Q: What does SOGGA give for MgLa2ZrO6 in R-3?
A: The directionally averaged hole effective mass (harmonic mean) is 1.097 m0.

Task: estimate the SCAN result for RbAgSe in P6$_3$/mmc, #194.
Answer: directionally averaged hole effective mass (harmonic mean) 0.142 m0